Computed values

* trigonal Cs2SnF6 (cesium hexafluorostannate) [P-3m1]: GGA-PBE volume 20.7 Å³/atom
* AgInPt3O8 [R3m]: MACE-MPA-0+D3(BJ) (machine-learned potential) lowest optical phonon at the zone centre (negative if imaginary) 85.28 cm⁻¹
* tetragonal ordered Sn0.5Ge0.5O [P4/nmm]: rVV10 lattice constant a 3.777 Å, lattice constant c 9.486 Å, density 5.481 g/cm³, mean distance to the nearest neighbour 2.166 Å
* monoclinic AuHgPbP2 [Cm], uniaxial strain ε = -1.2% along [001]: GGA-PBEsol computed band gap 0.00 eV
* monoclinic SrGa2As2 [P21/c]: GGA-PBEsol computed band gap 0.94 eV
* ordered In0.5Ga0.5Te, 2D slab: HSE computed band gap 2.15 eV
* Janus SnSSe [P3m1], -0.75% biaxial strain in the (0001) plane: PET-MAD-S 1.6+D3(BJ) (machine-learned potential) lowest optical phonon at the zone centre (negative if imaginary) 141.6 cm⁻¹
* Sc5In2N7 [C2/m]: PET-OMat-S (machine-learned potential) shear modulus (Hill average) 118.5 GPa, Young's modulus (Hill average) 292.2 GPa, Poisson's ratio (Hill average) 0.233, longitudinal speed of sound in a polycrystal 7.879 km/s, transverse speed of sound in a polycrystal 4.650 km/s, elastic Debye temperature 670.9 K
* orthorhombic CrNbO4 (chromium niobate) [Pmn21]: AM05 (remark: doubtful: it includes the strain energy of another functional's geometry) energy of formation -2.24 eV/atom
* monoclinic Ga3Se2S [Cm]: PBE+D3(BJ) computed band gap 1.04 eV
* rhombohedral LiHTaNbO6 [R3]: GGA-PBE hole mass (harmonic mean over directions) 1.661 m_e
* 1T-hafnium diselenide [P-3m1], biaxially strained by +1% in the (0001) plane: r²SCAN+rVV10 volume 25.6 Å³/atom
* hexagonal LuAuGe [P63mc]: revPBE (remark: doubtful) density of states within about 0.2 eV of the Fermi level 0.148 states/eV per atom
* tetragonal ordered Sn0.25Si0.75 [P-4m2], lattice fixed to that of GeSi3: MACE-MPA-0 (machine-learned potential) bulk modulus 127 GPa
* trigonal Ga4TeSeS2 [P3m1], +1.5% biaxial strain in (0001), no Poisson relaxation: DFT-LDA (remark: doubtful: the gap is so narrow that the bands may be crossed or inverted) computed smallest direct gap 0.139 eV
* MgSnN2 [R3m], +3% uniaxial strain along [0001]: revPBE+D3(BJ) lowest optical phonon at the zone centre (negative if imaginary) 114.3 cm⁻¹
* bcc iron: SevenNet-0 (machine-learned potential) shear modulus (Hill average) 55.56 GPa, Young's modulus (Hill average) 139.7 GPa, elastic constant C11 120.9 GPa, elastic constant C12 83.15 GPa, elastic constant C44 110.1 GPa; vs experimental value: shear modulus = 83 GPa (298 K), Young's modulus = 210 GPa (α, 293 K), C11 = 234 GPa (single crystal, 300 K), C12 = 141 GPa (α, single crystal), C44 = 112 GPa (bcc, single crystal, 298 K)
* hexagonal SrPd5 [P6/mmm]: PET-OMAD-S (machine-learned potential) lowest optical phonon at the zone centre (negative if imaginary) 66.04 cm⁻¹
* ZrTe [P-6m2], +1.5% biaxial strain in the (0001) plane, other dimensions held: r²SCAN+SOC (remark: doubtful) density of states within about 0.2 eV of the Fermi level 0.151 states/eV per atom
* rhombohedral Zn2SnSiO6 [R3]: GGA-PBEsol volume 10.2 Å³/atom
* ordered Ga2Se1.5Te1.5, 2D slab, lattice fixed to that of Sb4Se3Te3: revTPSS (remark: doubtful: a control may not isolate what it is meant to, or may not be quite as described) electron affinity 4.89 eV
* trigonal LaLuO3 (lanthanum lutetium oxide) [P3m1], biaxially strained by +1.6% in the (0001) plane: AM05 computed band gap 4.03 eV; vs experimental value: unstrained LaLuO3 (perovskite, Pnma): optical gap = 5.6 eV
* ZrNbN2 [P3m1]: PET-OMAD-S (machine-learned potential) volume 11.1 Å³/atom
* rhombohedral Li4CoZnIn2 [R3m], biaxially strained by +1.6% in the (10-10) plane: GGA-PBEsol density of states within about 0.2 eV of the Fermi level 0.468 states/eV per atom, energy relative to the unstrained cell 2.736 meV/atom, mean in-plane stress, positive in tension 1.697 GPa
* monoclinic AgCuAl [C2/m], biaxially strained by +3% in the (001) plane: GGA-PBEsol volume 14.3 Å³/atom
* orthorhombic Pb2ZrSnO6 [Pmm2], biaxially strained by +3.6% in the (010) plane: GGA-PBEsol computed band gap 2.06 eV
* Cs2FeS2 [Ibam]: DFT-LDA volume 28.6 Å³/atom
* WMoO4 [P-6m2], +1% uniaxial strain along [1-100], other dimensions held: HSE computed smallest direct gap 2.001 eV
* orthorhombic HgCdSSe [Pmm2], lattice fixed to that of HgZnSSe: DFT-LDA (remark: without LO-TO splitting) top optical phonon 318 cm-1
* Ga5AlN6 [R3], +1.6% uniaxial strain along [0001]: PBE+D3 computed smallest direct gap 1.942 eV
* orthorhombic ordered Hf0.5Zr0.5O2 [Cmmm]: DFT-LDA (remark: doubtful: it includes the strain energy of another functional's geometry) energy relative to the C2/m structure 12.15 meV/atom
* trigonal PbVCO [P3m1], [1-100]–[0001] shear strain: +1.5%: GGA-PBE density of states at the Fermi level 0.220 states/eV per atom, mean Fermi velocity 4.863 10⁵ m/s, energy relative to the unstrained cell 0.070 meV/atom, shear stress 0.125 GPa